First-principles data

LiInO2 (P41212) was studied in DFT-PBEsol, where its hole mass (harmonic mean over directions) equals 1.173 m_e, its shear modulus (Hill average) equals 21.89 GPa, its Young's modulus (Hill average) equals 59.21 GPa, its elastic constant C11 equals 81.76 GPa and its elastic constant C12 equals 60.24 GPa.
tetragonal Pb₂ZrHfO₆ (P4/mmm) was studied in DFT-r2SCAN, where its formation energy equals -2.79 eV/atom.
Within PET-MAD-S 1.6 (machine-learned potential), orthorhombic TiTaAl₂ (Amm2) (+2% biaxial strain in the (010) plane) is found to have a volume of 16.8 Å³/atom.
Within RPBE, monoclinic HfWO₄ (Pc) (remark: doubtful: the average over energy may be far from the value at the Fermi level itself, and can even change the other way) is found to have a density of states within about 0.4 eV of the Fermi level of 0.361 states/eV per atom.
Within DFT (LDA), tetragonal Ca₂TaSnO₆ (P4/mmm) (at 10 GPa) is found to have a computed band gap of 0.00 eV.
rhombohedral LuFeAl₂O₆ (R32) was studied in DFT-PBE (remark: not the ground state), where its magnetic moment equals 0.50 μB/atom.
Within PBE+U, tetragonal Gd₂Ag₂Pb (P4/mbm) is found to have a formation energy of -0.34 eV/atom.
cubic MnS₂ (manganese disulfide) (Fd3̄m) was studied in DFT-HSE06, where its largest spin moment on one atom equals 3.308 μB. Experiment gives MnS2 (pyrite, Pa-3) an ordered moment of 5 μB (for Mn).
Within rSCAN, orthorhombic YSc₂InN₄ (Pmm2) (-1% biaxial strain in the (001) plane) is found to have a volume of 12.4 Å³/atom.
Within DFT (LDA), tetragonal CsNaF₂ (P4/mmm) is found to have an electron effective mass of 0.52 m_e.
Within DFT-r2SCAN, rhombohedral Ti₄Co₇Ge₃Si₃ (R3m) (at 2 GPa) is found to have a change in volume of -0.988 %.
Within DFT-PBE, NiAgAl2 (R3m) (+1.5% biaxial strain in the (0001) plane) is found to have a density of states within about 0.2 eV of the Fermi level of 0.521 states/eV per atom, a mean Fermi velocity of 5.273 10⁵ m/s and a mean in-plane stress, positive in tension of 2.460 GPa.